First-principles data

Formula, Symmetry, System, Method, Remark, Result
decomposition of SiHN(CH₃)₂* into SiN(CH₃)₂* and H* over the Mo/Si-terminated (110) facet of MoSi₂ in its tetragonal phase, -, -, RPBE//rev-vdW-DF2, the top lies below the separated reactants or products, energy barrier for the surface reaction from the adsorbed initial state -0.24 eV
amorphous Y2Si2O7, -, "one Ar atom, at one cell's bottleneck, in a ring of 2 Y, 3 Si and 5 O atoms, centred 1.68 Å from the nearest atom of the undisturbed glass, closest contact Ar to O 2.43 Å", r2SCAN+rVV10, not checked against measurements; a learned potential made the glass, "activation energy for permeation, from the gas phase to the top of the easiest path through the glass 2.97 eV; E_a for diffusion (highest transition state on the easiest route through the glass vs. the most stable site) 2.54 eV; ZPE correction to the permeation barrier 0.03 eV"
the gas-phase protolysis MoH2(EtCp)2 + N2H4 → MoH2(NH2NH)(EtCp) + EtCpH, -, EtCpH: 1-ethylcyclopentadiene, transition-state theory with Eckart tunneling on ωB97M-V//ωB97X-D3(BJ), this method missed its lab check on rates, base-10 logarithm of the high-pressure-limit probability of reaction per collision at 100 °C -28.3; base-10 logarithm of the high-pressure-limit probability of reaction per collision at 200 °C -23.6; base-10 logarithm of the high-pressure-limit probability of reaction per collision at 300 °C -20.6; base-10 logarithm of the high-pressure-limit probability of reaction per collision at 400 °C -18.4
"indium and gadolinium co-doped AlN, rocksalt phase, at 4.17% and 4.17% of the cation sites, respectively", -, "stress-free, one quasi-random Al44In2Gd2N48 cell", PBEsol, not checked against measurements, cell length a 4.132 Å
monoclinic ZrO2, P21/c, "C on O's site next to Ta on Zr's site, charge 0, spin 1/2, on the O site with 4 Zr at a mean 2.21 Å, about C1 symmetry, nucleus: O with 3 Zr at 2.05 to 2.18 Å, 2.95 Å from the atom with the most spin", HSE06, this charge is never the stable one, ¹⁷O principal hyperfine coupling constant (smallest in magnitude) -3.33 MHz; ¹⁷O principal hyperfine coupling constant (middle by magnitude) -3.43 MHz; principal component of A(¹⁷O) with the largest absolute value -14.0 MHz; core spin-polarisation contribution to A_iso(¹⁷O) 2.73 MHz
HfSiO₄, I4₁/amd, "Co at the Hf position, charge -2, spin 3/2, about Cs symmetry, nucleus: Co with 6 O at 2.05 to 2.33 Å, part of the defect and with the most spin", HSE06, "transition-metal guests' couplings missed their lab check; the orbital term is left out, and may be large", smallest-magnitude principal value of the ⁵⁹Co hyperfine tensor -158 MHz; principal component of A(⁵⁹Co) with intermediate magnitude -170 MHz; largest-magnitude principal value of the ⁵⁹Co hyperfine tensor -201 MHz; cobalt-59 Fermi contact coupling due to core polarisation -243 MHz
"Si(100)-(2×1), with one F on each dimer atom", -, "etch step Cl(g) → Cl (on the site's own Si), with the surface's Si-Si parted (the first reaction of Cl• near the Si-Si dimer bond of (*Si)2(*SiF)SiF), 1.18 nm² cell", RPBE//r2SCAN+rVV10, not checked against measurements; the path was followed in a higher electronic state; without the halogen atom's spin-orbit coupling, reaction energy relative to the separated reactants -1.38 eV
Os, P6₃/mmc, "unsupported 0.65-nm-thick nanosheet with (0001) faces, made, 3 atomic layers, with 7.7 O atoms/nm² adsorbed in an ordered layer on the top face, 300 K, current along [1-100]", RPBE on rescaled r2SCAN geometries, not checked against measurements, Sharvin conductance per unit width 9.02 G₀/nm; ballistic conductance per unit cross-sectional area 1.07 ×10¹⁵ S/m²; ballistic conductance per unit area relative to bulk 0.957; electrical conductivity normalized to the bulk value for the same constant relaxation time 0.654; ballistic conductance relative to the clean film along the same crystal direction 0.742